monoclinic SrYAgSe₃ in P2₁/m, no. 11
functional: r2SCAN+rVV10
elastic constant C44: 26.0 GPa
elastic constant C55: 22.6 GPa
elastic constant C66: 40.5 GPa
elastic constant C15: -6.5 GPa
elastic constant C25: 1.2 GPa
elastic constant C35: 1.0 GPa

cubic TiCrRhZn in F4̄3m, no. 216
functional: DFT-r2SCAN
shear elastic modulus: 85.4 GPa
modulus of elasticity: 219 GPa
transverse contraction ratio: 0.28
calculated density: 7.91 g cm⁻³
K: 165 GPa
universal anisotropy: 0.69

orthorhombic ZrRhIn₂ in Cmcm, no. 63
functional: DFT-r2SCAN
In 5p electron count per atom (filled states): 2.2
normalized first moment of the occupied In 5p projected density of states about E_F: -3.25 eV

tetragonal LaRhPdP₂ in P4/nmm, no. 129
functional: DFT-r2SCAN
unscreened Drude plasma energy: 4.26 eV
smallest principal Drude plasma energy ħω_p: 2.76 eV
lowest plasmon energy: 16.49 eV
plasmonic quality factor −ε_1/ε_2 at 633 nm: 0.06
percentage of solar radiation absorbed by an opaque slab: 49 %
luminous transmittance T_lum for a 10 nm thin film: 42 %